Calculated properties

crystal	space group	method	nearest neighbours (P–O) [Å]	nearest neighbours (Bi–O) [Å]	nearest neighbours (K–O) [Å]
K3Bi5(PO4)6	C2/c	r2SCAN	1.51	2.18	2.63